We ran DFT (PBEsol) on NbW4VC6 in P-6m2 and found that its heat of formation is -0.2 eV per atom.